Calculated properties

An arsenic vacancy (V_As) in ordered ZnSiSb₀.₅As₁.₅ (space group C2) (site 4c at 0.25 0.27 0.74) was studied in r2SCAN with HSE06 band edges (remark: further charges may be stable), where its unpaired-spin count for q = +1 equals 0.00, its unpaired-spin count for q = -1 equals 0.00 and its unpaired-spin count for q = -2 equals 1.